DFT results

CaH2O2, 2D sheet by PET-OMat-S (machine-learned potential) → frequency of the lowest Γ-point optical mode (negative values denote imaginary frequencies) 236.3 cm⁻¹
GaAlN2 in P3m1 by PET-OMAD-S (machine-learned potential) → frequency of the lowest Γ-point optical mode (negative values denote imaginary frequencies) 173.5 cm⁻¹
Ga5PAs4 in R3m by PET-OMat-S (machine-learned potential) → frequency of the lowest Γ-point optical mode (negative values denote imaginary frequencies) 43.31 cm⁻¹
Li2PtPdZn4 in R-3m by PBEsol → frequency of the lowest Γ-point optical mode (negative values denote imaginary frequencies) 79.77 cm⁻¹
WC-type VN in P-6m2, +3% uniaxial strain along [1-100], other dimensions held by LDA → frequency of the lowest Γ-point optical mode (negative values denote imaginary frequencies) 562.8 cm⁻¹
RuSb4 in P21/c by PET-MAD-S 1.6 (machine-learned potential) → frequency of the lowest Γ-point optical mode (negative values denote imaginary frequencies) 70.66 cm⁻¹
Sr2TlAsI2 in P-6m2, +2.25% biaxial strain in the (0001) plane, other dimensions held by PET-MAD-S 1.6 (machine-learned potential) → frequency of the lowest Γ-point optical mode (negative values denote imaginary frequencies) 30.35 cm⁻¹
HgCl2, 2D sheet by r2SCAN → frequency of the lowest Γ-point optical mode (negative values denote imaginary frequencies) -27.07 cm⁻¹